formula, space group, theory, remark, −ΔE_rxn with H2O(s) [eV per molecule]
ordered Sr0.8Ca0.2O, "R-3m, #166", r²SCAN, the crystal is unstable, 0.82